Within r²SCAN with half a core hole, an O atom (neighbours Ga at 1.84 Å (which has 5 O), In at 2.09 Å (5 O), In at 2.17 Å (6 O)) in non-crystalline In–Ga–Zn oxide with [In]:[Ga]:[Zn] = 4:1:1 (defect-free, quenched sample 6, 1 eV broadening, energy scale calibrated to ZnO's measured peak) (remark: such values missed their lab check; a learned potential made the glass) is found to have an onset of the O K-edge absorption (where the cross-section reaches 0.25 Mb) of 531.78 eV, a centroid of the O K-edge absorption (over 528 to 548 eV) of 538.67 eV, a peak energy of the O K-edge absorption (1st of 2 peaks) of 533.9 eV and a peak energy of the O K-edge absorption (2nd of 2 peaks) of 539.1 eV.

Within hybrid DFT (HSE06), an As dangling bond (backed by one As, one Ga and one In) with added S near the interface of Al2O3 on As-terminated In0.5Ga0.5As(001) (0.9 Å into the In0.5Ga0.5As from interface 1, the upper As-terminated (001) face of In0.5Ga0.5As against Al2O3) (remark: one site in one model; the site was built around H, so may be tight; a lower structure may be missing; the passivant also bonds to other atoms; not checked against measurements) is found to have a passivation reaction energy (negative if exothermic) exchanging atoms with orthorhombic S8 (Fermi level at mid-gap of In0.5Ga0.5As) of -0.96 eV and a passivation reaction energy (negative if exothermic) from H2S, releasing H2 (Fermi level at mid-gap of In0.5Ga0.5As) of -0.54 eV.

Within transition-state theory on rev-vdW-DF2//r²SCAN+rVV10, the etch step CHF3(g) → CHF2 (on 3 W) + F (on 3 W) (CHF3 breaking its C-F bond) on adsorbate-free WC(0001) ending in a top layer of W (0.88 nm² cell) (remark: not checked against measurements) is found to have a log10 of the rate of crossing the barrier in s⁻¹ (from the gas at 1 Torr, per free site, 25 °C) of -13.7, a log10 of the rate of crossing the barrier in s⁻¹ (from the gas at 1 Torr, per free site, 250 °C) of -6.5, a log10 of the rate of crossing the barrier in s⁻¹ (from the gas at 1 Torr, per free site, 600 °C) of -2.4, a log10 of the rate constant of crossing the barrier in s⁻¹ (from the adsorbed state, 25 °C) of -5.4 and a log10 of the rate constant of crossing the barrier in s⁻¹ (from the adsorbed state, 250 °C) of 2.5.

an added molybdenum atom in amorphous SiO2 of normal density made by bond switching (charge +2, Fermi level at mid-gap, mean over cells' lowest sites) was studied in PBEsol on r²SCAN geometries (remark: not checked against measurements; the glass is a bond-switching model), where its solution energy (against bulk Mo) equals 6.03 eV and its solution energy (against a free Mo atom) equals -1.09 eV.

Interstitial F in stibnite Sb2S3 [Pnma] was studied in r²SCAN+rVV10 with HSE06 band edges (remark: a lower state may be missing), where its transition level above valence band (+1/-1) equals 0.52 eV and its transition level below conduction band (+1/-1) equals 1.31 eV.

Within hybrid DFT (HSE06), a silicon dopant on a hafnium site paired with a native oxygen interstitial in ferroelectric orthorhombic HfO2 (charge +1, spin 1/2, about C1 symmetry, nucleus: Si with 6 O at 1.72 to 1.89 Å, part of the defect, 1.81 Å from the atom with the most spin) (remark: the electron may be partly the host's own) is found to have a net spin on the atom (in its Voronoi cell) of -0.006 electrons, a net s spin on the atom (in its PAW sphere) of -0.002 electrons, a net p spin on the atom (in its PAW sphere) of -0.004 electrons and a net d spin on the atom (in its PAW sphere) of -0.001 electrons.

NH3-promoted Si–N hydrolysis of the silicon nitride model cluster Si(NH2)F2-NHSiH3 in water (3 further explicit waters, etchant at 1 mol/L, associative path) was studied in LC-ωPBE-D3(BJ)/SMD//B3LYP-D4 (remark: this method missed its lab check; the change with temperature is unreliable; ωB97M-V's Si-N barriers are far below those from measured etch rates), where its log10 of the Eyring rate per bond in s⁻¹ (80 °C, 1 mol/L of etchant) equals 5.0.

MoCl5 on clean Al(111) (coverage 0.91 per nm², intact) was studied in vdW-DF2 (remark: the same calculation in r2SCAN+rVV10 missed its lab check; the slab relaxes otherwise than in r2SCAN+rVV10), where its adsorption energy (negative if bound) equals -3.67 eV.

Within r²SCAN ΔSCF on r²SCAN+rVV10 geometries, a C atom (in C9H24N3Zr; bonded to 3 H and N; one of 3 alike) of the adsorbed product of the step Zr(NEtMe)4 → Zr(NEtMe)3* + NEtMe* on clean TiN(100) slab (coverage 0.86 per nm²) (remark: its lab check passed, but had no case like this; the product may have lower forms; the hole is probably overscreened in this small cell) is found to have a core-level C 1s binding energy (from the Fermi level, calibrated to one measured line) of 286.71 eV.

Within transition-state theory with Eckart tunneling on r²SCAN-D4//ωB97X-D3(BJ), the gas-phase protolysis Pt(acac)2 + H2O2 → Pt(acac)(OOH) + Hacac (Hacac: acetylacetone (enol), acac: acetylacetonate) (remark: the same calculation in ωB97M-V missed its lab check on rates; in ωB97M-V at 300 °C it's limited by the products' separation, so only an upper bound; part of the path wasn't followed, so the barrier may be higher; a far lower saddle may exist; a second search found a slower path, over a saddle) is found to have a log10 of the rate constant in cm³ molecule⁻¹ s⁻¹ (100 °C, high-pressure limit) of -24.9, a log10 of the rate constant in cm³ molecule⁻¹ s⁻¹ (200 °C, high-pressure limit) of -21.1, a log10 of the rate constant in cm³ molecule⁻¹ s⁻¹ (300 °C, high-pressure limit) of -18.6 and a log10 of the rate constant in cm³ molecule⁻¹ s⁻¹ (400 °C, high-pressure limit) of -16.9.

defect complex of N_O and F near the interface of amorphous SiO2 on amorphous InGaZnO4 (6.5 Å into the amorphous InGaZnO4 from interface 1) was studied in HISS (remark: one site in one model; the glass itself may hold the carrier; includes a wider rearrangement of the stack; an unsure charge correction; the same calculation in HSE06 missed its lab check), where its transition level above valence band of amorphous InGaZnO4 (+6/+4) equals 0.61 eV.

the reaction Al(CH3CH(CH2)CH3)(N(CH3)2)* → Al(CH3CH(CH2)CH3)* + N(CH3)2* on Al-terminated D023-ZrAl3(110) was studied in r²SCAN+rVV10//rev-vdW-DF2 (remark: the same calculation in rev-vdW-DF2 missed its lab check), where its activation barrier from the adsorbed reactant equals 0.79 eV.